{"compound": "H diffusion along the Σ9 (114)[1-10] symmetric tilt grain boundary in bcc Mo", "method": "RPBE", "remark": "the same calculation in r2SCAN missed its lab check", "energy of substitutional H above the most favourable H configuration there [eV]": 1.44, "energy penalty for interstitial occupancy by H relative to its most stable state there [eV]": 0.00}
{"compound": "H diffusion along the coincidence interface of Rh(111) with Al-terminated α-Al2O3(0001)", "system": "matched at 3:1 surface cells, rotated by 30°, Al2O3 strained by -2.2% and -2.2%", "method": "r²SCAN", "remark": "this method missed its lab check; an idealized interface; the cell's two interfaces act on each other across the thin layer", "energy of substitutional H above the most favourable H configuration there [eV]": 0.55, "energy penalty for interstitial occupancy by H relative to its most stable state there [eV]": 0.00}
{"compound": "H GB diffusion in fcc Rh (along the Σ3(112)[11̄0] STGB)", "method": "GGA-PBEsol", "remark": "the same calculation in r2SCAN missed its lab check", "energy of substitutional H above the most favourable H configuration there [eV]": 1.52, "energy penalty for interstitial occupancy by H relative to its most stable state there [eV]": 0.00}
{"compound": "hydrogen diffusing through bulk ruthenium", "method": "r²SCAN", "remark": "this method missed its lab check", "energy of substitutional H above the most favourable H configuration there [eV]": 2.39, "energy penalty for interstitial occupancy by H relative to its most stable state there [eV]": 0.00}